Computed values

With PBEsol ΔSCF on r2SCAN+rVV10 geometries, we obtain for a surface Hf atom (bonded to 4 F and 4 O; 2.2 Å below the adsorbate-free surface's top heavy atom) beside reacted AlHMe2 (split into CH3Al (on F) and CH4 (with no bond to the surface)) on fluorinated monoclinic HfO2(-111), with 18.3 F per nm² (coverage 0.76 per nm²) (remark: its lab check passed, but had no case like this; the surface is metastable, as it has a lower form; other products may be lower; less sure, as electrons probably drifted into a level that the hole pulls down; less sure for a transition metal in a compound) a XPS chemical shift of Hf 4f7/2 from the substrate component of 1.03 eV.